Crystal & Symmetry & Case & Method & Remark & Result & expt. \\
\hline
δ-VN & - & on the lattice of VC & PBEsol & - & net magnetic moment μ 0.00 Bohr magnetons per atom & - \\
Co3Pt2Cu3 & P-4m2 & - & PBEsol & - & net magnetic moment μ 0.75 Bohr magnetons per atom & - \\
SnSiO4 & P21/c & - & PBE & - & computed minimum direct band gap 1.881 eV & - \\
Sc2BiAlO6 & R3 & +2% uniaxial strain along [0001], other dimensions held & WC & - & strain energy 3.237 meV/atom; uniaxial stress (tension positive) 4.251 GPa & - \\
Mg2CdZnO4 & P4mm & - & WC & - & effective mass of electrons 0.23 m_e & - \\
HfPtS2Se2 & - & ultrathin sheet & PBEsol & doubtful & valence band maximum below the vacuum level 5.69 eV & - \\
MgSiO3 & R3c & -2.4% biaxial strain in the (0001) plane & PBE0@PBE & - & computed minimum direct band gap 8.264 eV & unstrained MgSiO3 (enstatite, Pbca): band gap 8.8 eV (300 K, normal-incidence specular reflectance) \\
Zr2N2O & I4/mmm & - & PBEsol & without LO-TO splitting & highest phonon wavenumber at q = 0 (without LO–TO splitting) 757 cm^-1 & - \\
GaAl6N7 & R3m & +0.5% biaxial strain in the (0001) plane & SevenNet-l3i5+D3(BJ) (machine-learned potential) & - & strain energy 0.795 meV/atom; direction-averaged in-plane stress σip (positive for tension) 2.382 GPa & - \\
InGaSSe & - & ultrathin sheet & SCAN & doubtful & valence band maximum below the vacuum level 6.08 eV & - \\
In3GaBi4 & P-43m & - & r2SCAN+rVV10 & doubtful: it includes the strain energy of another functional's geometry & heat of formation -0.01 eV per atom & - \\
BaSr2Sn3O9 & P4/mmm & +1.6% biaxial strain in the (001) plane, other dimensions held & PBEsol & - & avg. NN distance rNN 2.224 angstrom; shortest Sr–neighbor distance in the first coordination shell 2.885 angstrom; maximum distance from Sr to its first-shell neighbors 2.934 angstrom & - \\
MgHgO2 & P3m1 & - & PBE & - & elastic tensor component C44 16.07 GPa & - \\
ScGe2SbTe5 & P3m1 & +2% biaxial strain in the (0001) plane & rev-vdW-DF2 & - & lattice constant a 4.300 angstrom; lattice parameter c 16.77 angstrom; D_calc 5.874 g/cc; avg. NN distance rNN 2.951 angstrom; shortest Ge–neighbor distance in the first coordination shell 2.928 angstrom; maximum distance from Ge to its first-shell neighbors 3.131 angstrom & - \\
HfCoNiSi6 & P3m1 & at 2.5 GPa & PBE & - & lattice constant a 3.694 angstrom; lattice parameter c 11.03 angstrom; D_calc 5.917 g/cc; avg. NN distance rNN 2.329 angstrom; mean Hf-site bond distance (CN = 8) 2.764 angstrom & - \\
InBiS2 & P3m1 & - & rev-vdW-DF2 & - & cell volume per atom 36.6 A^3/atom & - \\